Calculated properties

| formula | symmetry | case | method | remark | result |
|---|---|---|---|---|---|
| antiperovskite Co4N | - | [001], [110] shear strain component = +3.38% | PBE | - | mean nearest-neighbor separation 2.014 Å; shortest center-to-vertex distance in the N coordination polyhedron 1.866 Å; largest N–ligand distance in the first coordination shell 1.866 Å |
| monoclinic Sn2WO5 (tin tungsten oxide) | No. 12 | lattice parameters set to Pb2WO5 values | PBEsol | - | mean nearest-neighbor separation 1.964 Å; mean first-shell distance at the Sn site 2.349 Å |
| monoclinic B2HfO5 | No. 14 | [001], [010] shear strain component = +2.25% | PBE | - | mean nearest-neighbor separation 1.539 Å; shortest center-to-vertex distance in the O coordination polyhedron 1.428 Å; largest O–ligand distance in the first coordination shell 1.546 Å |
| monoclinic Pt2NiZn intermetallic | No. 12 | lattice parameters set to Pt2NiCd values | LDA | - | mean nearest-neighbor separation 2.699 Å; average nearest-neighbor distance at the 12-coordinate Zn site 2.739 Å |
| orthorhombic CoPt2Ni intermetallic | No. 65 | +1.5% biaxial strain parallel to (100), zero out-of-plane strain | PBEsol | not the ground state | mean nearest-neighbor separation 2.637 Å; shortest center-to-vertex distance in the Pt coordination polyhedron 2.637 Å; largest Pt–ligand distance in the first coordination shell 2.724 Å |
| Ta2MoGa | Fm-3m | on the lattice of Ta2MoLi | PBEsol | - | mean nearest-neighbor separation 2.747 Å; average nearest-neighbor distance at the 8-coordinate Ga site 2.747 Å |
| monoclinic Hf2ZrTiS8 (hafnium zirconium titanium sulfide) | No. 10 | [010], [001] shear strain component = +3.38% | PBE+D3(BJ) | - | mean nearest-neighbor separation 2.496 Å; shortest center-to-vertex distance in the S coordination polyhedron 2.447 Å; largest S–ligand distance in the first coordination shell 2.544 Å |
| Sc2CS | P3m1 | -2.25% biaxial strain in the (0001) plane, other dimensions held | PBE | - | mean nearest-neighbor separation 2.188 Å; shortest center-to-vertex distance in the C coordination polyhedron 2.039 Å; largest C–ligand distance in the first coordination shell 2.222 Å |
| MnAuNiIn | F-43m | +2.25% shear strain between [110] and [001] | PBEsol | - | mean nearest-neighbor separation 2.670 Å; shortest center-to-vertex distance in the In coordination polyhedron 2.695 Å; largest In–ligand distance in the first coordination shell 2.725 Å |
| orthorhombic Ti2Cl3I3 | No. 38 | +1% [100] uniaxial strain, lateral dimensions fixed | PBE+D3(BJ) | - | mean nearest-neighbor separation 2.549 Å; shortest center-to-vertex distance in the Ti coordination polyhedron 2.418 Å; largest Ti–ligand distance in the first coordination shell 3.118 Å |
| tetragonal GaTaO4 (gallium tantalum oxide) | No. 141 | lattice parameters set to AlTaO4 values | PBEsol | - | mean nearest-neighbor separation 1.814 Å; average nearest-neighbor distance at the 4-coordinate Ga site 1.776 Å |
| monoclinic VSnSe4 (vanadium tin selenide) | No. 10 | +3.6% [001] uniaxial strain, lateral dimensions fixed | PBE+D3(BJ) | - | mean nearest-neighbor separation 2.552 Å; shortest center-to-vertex distance in the V coordination polyhedron 2.499 Å; largest V–ligand distance in the first coordination shell 2.529 Å |
| orthorhombic FePtNi6 intermetallic | No. 63 | +1.5% biaxial strain parallel to (010), zero out-of-plane strain | PBEsol | - | mean nearest-neighbor separation 2.483 Å; shortest center-to-vertex distance in the Fe coordination polyhedron 2.447 Å; largest Fe–ligand distance in the first coordination shell 2.548 Å |
| cubic Cu2AuAl intermetallic | No. 216 | lattice parameters set to Cu2AuSn values | PBEsol | - | mean nearest-neighbor separation 2.733 Å; average nearest-neighbor distance at the 8-coordinate Al site 2.733 Å |
| ZrTiP2Cl2 | - | sheet, +1% biaxial strain in its plane | PBE | - | mean nearest-neighbor separation 2.528 Å; vertical distance between the top and bottom atoms 5.385 Å; shortest center-to-vertex distance in the Ti coordination polyhedron 2.483 Å; largest Ti–ligand distance in the first coordination shell 2.553 Å |
| tetragonal W2CrAlN2 (tungsten chromium aluminum nitride) | No. 99 | -1.5% biaxial strain parallel to (001), zero out-of-plane strain | PBEsol | - | mean nearest-neighbor separation 2.151 Å; shortest center-to-vertex distance in the W coordination polyhedron 2.048 Å; largest W–ligand distance in the first coordination shell 2.191 Å |